Computed values

r²SCAN run on sodium yttrium bismuth oxide (Na2YBiO4) [P2/m], at p = 2.5 GPa finished: lowest Γ-point phonon frequency excluding acoustic modes (imaginary reported as negative) = 54.35 1/cm, orientationally averaged electronic relative permittivity εr,∞ = 4.202, polarization-averaged long-wavelength refractive index = 2.050
r2SCAN+D3(BJ) run on ordered Al2Se1.5S1.5 [Cm] finished: average distance between each Se atom and its closest neighbour = 2.389 Å, average distance between each S atom and its closest neighbour = 2.275 Å